DFT results

When HfTiO4 (hafnium titanate) (space group P4/nbm, No. 125) (-0.8% biaxial strain in the (001) plane) is calculated with GGA-PBEsol (remark: doubtful), the hole effective mass (harmonic mean over directions) is 2.696 m_e.